Simulation summary

tetragonal rutile stannic oxide, Pt replacing Sn (Pt_Sn), charge +1, spin 1/2, about D2h symmetry, nucleus: Pt with 6 O at 1.94 to 2.00 Å, part of the defect and with the most spin | HSE06 (remark: transition-metal guests' couplings missed their lab check; much of the isotropic part may be the PAW potential's error; the orbital term is left out, and may be large) | isotropic ¹⁹⁵Pt hyperfine coupling constant A_iso: -562 MHz